First-principles data

- W₂CuAl₅ (P4/mmm): DFT-r2SCAN V/N 14.4 Å^3/atom
- TiTaSbO₆ (Cc): DFT-r2SCAN mass density 6.68 g/cm³, energy relative to competing phases 9 meV/atom, cohesive energy 6.27 eV per atom